With r²SCAN+rVV10, we obtain for trigonal Hg4ScH3 (P3m1, No. 156) a D$_{calc}$ of 10.19 g/cm³, an energy above the convex hull of competing phases of 103 meV/atom, a cohesive energy of 1.99 eV per atom and a Fermi-level density of states of 0.05 per eV per atom.

With GGA-PBEsol, we obtain for TiSiAs (P4/nmm) a square-wire resistivity ρ (w = 8 nm, T = 300 K) of 29.6 μΩ-cm.

With vdW-DF-cx, we obtain for TaSeS (P3m1) a V/N of 19.9 Å^3/atom.

Calculations on V$_{2}$Mo$_{2}$O$_{11}$ (C2/m) with r²SCAN+rVV10 yield a V/N of 13.2 Å^3/atom.